DFT results

## In2GaAs2Sb [Imm2], +1.5% biaxial strain in the (001) plane, other dimensions held
PBE results
mean NN distance: 2.672 Å
shortest bond length from As to its first coordination sphere: 2.600 Å
distance from As to its farthest first-shell neighbor: 2.713 Å

## CaCu₂Ge₂ [No. 139], cell parameters taken from CaCu₂Si₂
PBEsol results
mean NN distance: 2.509 Å
mean distance between the germanium site and the 5 closest atoms: 2.372 Å

## In₃Al₂GaSe₆, two-dimensional structure, uniaxially strained by +0.75% along a shortest lattice vector
PBE results
mean NN distance: 2.574 Å
thickness d from the bottommost to the topmost atom: 5.134 Å
shortest bond length from Se to its first coordination sphere: 2.498 Å
distance from Se to its farthest first-shell neighbor: 2.661 Å
in-plane transverse strain: -0.187 %

## L21 LuCu₂In, shear strain of +2.25% between the [110] and [001] directions
PBEsol results
mean NN distance: 2.755 Å
shortest bond length from In to its first coordination sphere: 2.749 Å
distance from In to its farthest first-shell neighbor: 2.835 Å

## Li₂H₂OSe [No. 6], cell parameters taken from Li₂H₂OS
PBE+D3(BJ) results
mean NN distance: 1.455 Å
mean first-shell distance ⟨R⟩ for the Se site: 1.497 Å

## Ni2GeSi [Pmc21], +3% biaxial strain in the (001) plane, other dimensions held
PBEsol results
mean NN distance: 2.319 Å
shortest bond length from Ni to its first coordination sphere: 2.293 Å
distance from Ni to its farthest first-shell neighbor: 2.846 Å

## W₂MoSi₆ [No. 21], (001) in-plane biaxial strain of +2.4%, no out-of-plane cell relaxation
PBE results
mean NN distance: 2.589 Å
shortest bond length from W to its first coordination sphere: 2.606 Å
distance from W to its farthest first-shell neighbor: 2.748 Å

## GeSc₂Se₂Te₂, two-dimensional structure, biaxial in-plane strain ε = +0.5%
rev-vdW-DF2 results
mean NN distance: 2.761 Å
thickness d from the bottommost to the topmost atom: 10.53 Å
shortest bond length from Sc to its first coordination sphere: 2.799 Å
distance from Sc to its farthest first-shell neighbor: 2.849 Å